Simulation summary

Compound & System & Theory & Remark & Result \\
\hline
4-atom W cluster on α-cristobalite SiO2(101) with 4.9 F per 100 Å² & lowest-energy geometry found, no chemical reaction with the support & rev-vdW-DF2 & the same calculation in r2SCAN+rVV10 missed its lab check; a much lower form may have been missed; rests on an intact structure that is metastable against reacting with the surface; a cluster changed between flat and heaped in this method & island binding energy per atom with respect to well-separated adatoms (> 0 if bound) 4.26 eV; energy per atom above the bulk-metal reference 4.25 eV; Eb = (E_slab + n E_atom − E_cluster/slab)/n 4.48 eV; binding energy relative to separate adsorbed clusters of 2 and 2 atoms (positive if bound) 5.47 eV \\
a 6-atom Sb cluster on bare α-Al2O3(0001) & lowest form found, unreacted with the surface & r2SCAN+rVV10 & this method missed its lab check & island binding energy per atom with respect to well-separated adatoms (> 0 if bound) 1.46 eV; E_(N−1) + E1 − EN (adsorbed clusters and isolated adatom) 1.88 eV; Eb = (E_slab + n E_atom − E_cluster/slab)/n 2.56 eV; binding energy relative to separate adsorbed clusters of 4 and 2 atoms (positive if bound) 1.03 eV; binding energy relative to separate adsorbed clusters of 3 and 3 atoms (positive if bound) 1.06 eV \\
Al_6 on bare Si(100)-p(2×2) with tilted (buckled) dimers & lowest-energy geometry found, no chemical reaction with the support & PBEsol & the same calculation in r2SCAN+rVV10 missed its lab check; the flat form isn't level & island binding energy per atom with respect to well-separated adatoms (> 0 if bound) 0.39 eV; E_(N−1) + E1 − EN (adsorbed clusters and isolated adatom) -0.07 eV; energy per atom above the bulk-metal reference 0.06 eV; Eb = (E_slab + n E_atom − E_cluster/slab)/n 3.75 eV; binding energy relative to separate adsorbed clusters of 4 and 2 atoms (positive if bound) 0.33 eV; binding energy relative to separate adsorbed clusters of 3 and 3 atoms (positive if bound) -0.41 eV \\
In_2/O-TiN(111) (full O layer on the next N sites) & lowest-energy geometry found, no chemical reaction with the support & r2SCAN+rVV10 & this method missed its lab check; an idealized termination & island binding energy per atom with respect to well-separated adatoms (> 0 if bound) -0.12 eV; E_(N−1) + E1 − EN (adsorbed clusters and isolated adatom) -0.24 eV; Eb = (E_slab + n E_atom − E_cluster/slab)/n 2.65 eV \\